Simulation summary

Task: estimate the HSE06 result for Sr2HfTiO6 [P4/mmm] (at 10 GPa).
Answer: onset of strong absorption (10 per μm) 4.911 eV, reflectance at 589 nm 12.12 %, refractive index at 589 nm 2.068, extinction coefficient at 589 nm 0.000, refractive index at 193 nm 1.949 and extinction coefficient at 193 nm 0.836

Q: What does WC give for HgCu5 [P-62m] (remark: doubtful: it includes the strain energy of another functional's geometry)?
A: The formation energy is 0.07 eV per atom.

Q: What does SevenNet-l3i5 (machine-learned potential) give for TaPtSi [P-62m]?
A: The lowest optical phonon at the zone centre (negative if imaginary) is 65.51 cm⁻¹.

Task: estimate the r2SCAN result for hafnium silicon telluride [No. 129].
Answer: density of states within about 0.2 eV of the Fermi level 0.230 states/eV per atom, shear modulus (Hill average) 34.72 GPa, Young's modulus (Hill average) 82.41 GPa, elastic constant C11 186.8 GPa, elastic constant C12 35.49 GPa and elastic constant C13 14.87 GPa